Computed values

MACE-MPA-0+D3(BJ) (machine-learned potential) gives ordered Mg₀.₂Cd₀.₂Zn₀.₆O (space group R3m) a volume of 13 Å³ per atom.